DFT results

When the (101) symmetric tilt grain boundary about the [010] axis in θ-CuAl2, with S replacing Al (number of solute atoms per unit GB area = 1.08 nm⁻²) is calculated with PBEsol (remark: not checked against measurements; a lower structure of the clean boundary exists), the segregation energy from the same sort of site in bulk CuAl2 (negative if bound) at the most stable site is -0.41 eV.